First-principles data

formula  case  theory  remark  activation energy E_a measured from the adsorbed state [eV]  energy of the activated complex with the isolated reactants taken as zero [eV]
(101) surface of α-cristobalite SiO₂ with 4.9 Q³ silanols per nm²  reaction Mg-O-H* + SiMe3(NMe2) → Mg-O-SiMe3* + HNMe2 (next cycle's ligand exchange; following O-H* + MgCp2 → O-Mg(C5H5)* + CpH and then O-Mg(C5H5)* + H2O → O-Mg(OH)* + CpH; the grafted Mg is bonded to two O and one OH of the surface), lateral cell size 1.63 nm²  r²SCAN+rVV10  this method missed its lab check on barriers; a higher saddle may lie on the way; the reference surface relaxed to a lower form; the saddle covers only part of the step; the starting fragment isn't quite the equation's  0.57  -0.48